{"compound": "Rb2AgNbS4", "system": "(010) film, about 14 Å thick", "method": "r2SCAN", "ionisation energy [eV]": 5.03}
{"compound": "Hf₂ZrS₃Se₃", "space_group": "#157", "system": "2D slab, 1 layer", "method": "rVV10", "ionisation energy [eV]": 5.96}
{"compound": "(112̄0) Ga₂PSb surface", "space_group": "#156", "system": "4.1 Å film", "method": "r2SCAN+rVV10", "ionisation energy [eV]": 5.60}
{"compound": "(110) In₂GeS surface", "space_group": "#122", "system": "4.2 Å film", "method": "PBEsol", "ionisation energy [eV]": 5.05}
{"compound": "alpha-V2O5", "space_group": "Pmmn", "system": "(100) surface, 7.1 Å film", "method": "SG4", "ionisation energy [eV]": 7.52}
{"compound": "(100) In₂GaAsSb₂ surface", "space_group": "#119", "system": "8.8 Å film", "method": "HISS+SOC", "ionisation energy [eV]": 5.06}
{"compound": "caesium hydride (CsH)", "space_group": "#194", "system": "(101̄0) surface plane, 18.6 Å film", "method": "PBEsol", "ionisation energy [eV]": 2.02}
{"compound": "(010) CsInBr₃ surface", "space_group": "#2", "system": "15.0 Å film", "method": "HISS", "ionisation energy [eV]": 6.72}
{"compound": "HfPtS₃Se", "system": "substitutional P on the Se site (P_Se) in a sheet, 25% P", "method": "r2SCAN", "remark": "doubtful", "ionisation energy [eV]": 6.45}
{"compound": "Sc2Te3", "space_group": "R-3", "system": "(10-10) surface, 8.1 Å film", "method": "r2SCAN", "ionisation energy [eV]": 5.29}
{"compound": "ScIn₄N₅", "system": "(100) surface slab, about 7 Å thick ({310} on the underlying cubic axes), with Al for the outermost In", "method": "r2SCAN", "ionisation energy [eV]": 4.99}
{"compound": "(010) LiCaGaN₂ surface", "space_group": "#14", "system": "13.8 Å film", "method": "PBEsol+D3(BJ)", "ionisation energy [eV]": 3.98}